Computed values

According to r²SCAN, triclinic GaFeY4 in P-1 has a nearest neighbours (Fe–Fe) of 2.45 Å, a nearest neighbours (Y–Fe) of 2.81 Å and a nearest neighbours (Y–Ga) of 3.03 Å.
According to r²SCAN, orthorhombic In2Pd3P in Cmcm has a mean Bader basin volume (Pd) of 18.2 Å³, a mean Bader basin volume (In) of 18.9 Å³ and a mean Bader basin volume (P) of 15.1 Å³.
According to r²SCAN, hexagonal Hf4C2BiTe in P-6m2 has an absorption of a small sphere in water (400 to 700 nm) of 19 μm²/μm³ and an absorption of a small sphere in water (700 to 1350 nm) of 5.4 μm²/μm³.
According to r²SCAN, orthorhombic RhTiGe in Ima2 has a nearest neighbours (Rh–Ge) of 2.48 Å and a nearest neighbours (Ti–Ge) of 2.61 Å.
According to r²SCAN, triclinic Hf2ON2 in P1 has an electrons per atom (filled shells, Hf 5d) of 1.9, a band centre from the valence band top (filled shells, Hf 5d) of -3.38 eV, an electrons per atom (filled shells, O 2p) of 5.0, a band centre from the valence band top (filled shells, O 2p) of -4.12 eV, an electrons per atom (filled shells, N 2p) of 4.2 and a band centre from the valence band top (filled shells, N 2p) of -2.22 eV.
According to r2SCAN shifted to the HSE06 gap, monoclinic PuCa2Na3O6 in C2/m has a refractive index at 589 nm (perpendicular to the ab plane) of 1.81, a refractive index at 589 nm (along b) of 1.88 and a refractive index at 589 nm (at 3° from a) of 1.89.
According to r2SCAN+U, tetragonal RhFeCuO4 in P4122 has an energy of formation of -1.16 eV per atom.
According to r²SCAN, tetragonal AuRhY2 in P4/mmm has an interband ε2 (0.5 eV) of 18, an interband ε2 (0.75 eV) of 11, an interband ε2 (1 eV) of 14, an interband ε2 (1.25 eV) of 16, an interband ε2 (1.5 eV) of 12 and an interband ε2 (2 eV) of 7.8.
At the r²SCAN level, monoclinic In5Ir2Zr4 in P2/m shows a nearest neighbours (Zr–Ir) of 2.69 Å, a nearest neighbours (Ir–In) of 2.85 Å and a nearest neighbours (In–In) of 2.97 Å.
At the r2SCAN + SOC level, monoclinic Sn3BrF5 in P21/c shows a valence spin splitting of 0.00 meV, a valence spin splitting coefficient α of 0.00 eV Å, a conduction spin splitting of 0.00 meV and a conduction spin splitting coefficient α of 0.00 eV Å.
At the r²SCAN level, tetragonal Ir2SrAs2 in I4/mmm shows a bulk modulus of 132 GPa.
At the r²SCAN level, hexagonal Al3Zr10Sb3 in P-62m shows a unscreened plasma energy of free electrons of 2.46 eV, a least unscreened plasma energy over polarisations of 2.15 eV, a lowest plasmon of 16.68 eV, a sunlight absorbed by an opaque piece of 46 %, a daylight through a 10 nm film of 22 % and a width of hyperbolic range of 0.00 eV.
At the r²SCAN level, Ni2PtGa in P4/mmm shows an electrons per atom (filled shells, Ni 3d) of 8.8, a band centre from the Fermi level (filled shells, Ni 3d) of -1.77 eV, an electrons per atom (filled shells, Pt 5d) of 9.0, a band centre from the Fermi level (filled shells, Pt 5d) of -3.90 eV, an electrons per atom (filled shells, Ga 4s) of 1.3 and a band centre from the Fermi level (filled shells, Ga 4s) of -7.33 eV.
At the r²SCAN level, orthorhombic GaAu4Ag in Imma shows a colour CIELAB (L*) of 90, a colour CIELAB (a*) of -1, a colour CIELAB (b*) of 16 and a colour CIELAB (C*) of 16.
According to r²SCAN, rhombohedral PuBiNa2O6 in R3 has an electron density of states mass of 8.7 m_e, an effective density of conduction states at 300 K of 6.5e+20 per cm³, a distance to the next conduction band of its spin of 0.01 eV, a hole mass of 1.3 m_e, a hole density of states mass of 1.5 m_e and an effective density of valence states at 300 K of 4.8e+19 per cm³.
According to r²SCAN, SrLaPd2In4 in Amm2 has a unscreened plasma energy of free electrons of 3.60 eV, a least unscreened plasma energy over polarisations of 3.52 eV, a lowest plasmon of 11.69 eV, a sunlight absorbed by an opaque piece of 42 %, a daylight through a 10 nm film of 23 % and a width of hyperbolic range of 0.00 eV.
At the r²SCAN level, tetragonal AlIn2Pt9 in P4/mmm shows a shear modulus of 73.2 GPa, a Young's modulus of 198 GPa, a Poisson ratio of 0.35, a density of 17.7 g/cm³, a hydrostatic bulk modulus of 227 GPa and a universal anisotropy index of 0.35.
According to r2SCAN+U, trigonal OsNiRb2O6 in P-3m1 has a nearest neighbours (Os–O) of 1.86 Å, a nearest neighbours (Ni–O) of 2.04 Å and a nearest neighbours (Rb–O) of 3.05 Å.
At the r2SCAN + SOC level, tetragonal CeLaAsO2 in I4mm shows a valence spin splitting of 51 meV, a valence spin splitting coefficient α of 0.62 eV Å and a conduction spin splitting of 110 meV.
According to r²SCAN, orthorhombic Au3PdBa3 in Imm2 has an electrons per atom (filled shells, Ba 5p) of 6.0, a band centre from the Fermi level (filled shells, Ba 5p) of -14.10 eV, an electrons per atom (filled shells, Pd 4d) of 9.7, a band centre from the Fermi level (filled shells, Pd 4d) of -2.40 eV, an electrons per atom (filled shells, Au 5d) of 9.8 and a band centre from the Fermi level (filled shells, Au 5d) of -4.52 eV.
According to r2SCAN+rVV10 shifted to the HSE06 gap, monoclinic C12H13IN2O4 in P21 has a refractive index at 589 nm (at 40° from a) of 1.58, a refractive index at 589 nm (along b) of 1.89 and a refractive index at 589 nm (at 44° from c) of 2.08.
According to r²SCAN, triclinic Ir6RuFe2 in P-1 has a log moment slope with log volume of 0.98 and a hydrostatic bulk modulus of 304 GPa.
At the r²SCAN level, Ba3In4O9 in R32 shows a gap slope with pressure of 48.0 meV/GPa, a computed gap slope with log volume of -5.79 eV, a computed least direct gap slope with log volume of -5.72 eV and a hydrostatic bulk modulus of 121 GPa.
According to r2SCAN+rVV10, monoclinic C13H9BF2N2O in Cc has an elastic constant (C44) of 5.9 GPa, an elastic constant (C55) of 10.0 GPa, an elastic constant (C66) of 8.3 GPa, an elastic constant (C15) of 7.7 GPa, an elastic constant (C25) of 0.8 GPa and an elastic constant (C35) of 5.5 GPa.